r²SCAN+rVV10 run on La3RhTe3 (space group I4_132) finished: density ρ = 6.15 g/cm3, E_compound − E_competing phases = 291 meV atom⁻¹, cohesive energy = 5.05 eV atom⁻¹
RPBE run on (10-11)-oriented Al8Fe9Nd2 surface (space group R-3m) finished: adsorption energy of atomic nitrogen at the GGA-RPBE level = -1.05 eV
r²SCANh run on Ge11O24Pd (space group C2) finished: bandgap calculated with spin–orbit coupling (SOC) = 3.23 eV
r2SCAN run on (001)-oriented Pd5Tl3 surface (space group Pmma) finished: γ_surf = 0.98 J m⁻²
r2SCAN run on Hf15O31Sr (space group P1) finished: density ρ = 9.59 g/cm3, E_compound − E_competing phases = 69 meV atom⁻¹, cohesive energy = 7.66 eV atom⁻¹
DD-RSH-CAM with spin-orbit coupling run on Ca2Sn3SrTe6 (space group P-3m1) finished: calculated DD-RSH-CAM E_g(min. direct) − E_g(fundamental) = 0.00 eV
r2SCAN run on (331)-oriented BeTe2Zn surface (space group Cmmm) finished: γ_surf = 0.27 J m⁻²
optB88-vdW run on ClMoS7Se8Si7 (space group P1) finished: volume = 25.3 Å³ per atom